* YZrSb [I4/mmm]: DFT-PBEsol surface energy for the energetically favored orientation and termination 0.89 J m-2, work function Φ for the most stable facet and termination 4.16 eV
* Fe7Co2 [P-3m1, trigonal]: r²SCAN+rVV10 surface energy for the energetically favored orientation and termination 2.93 J m-2, work function Φ for the most stable facet and termination 5.01 eV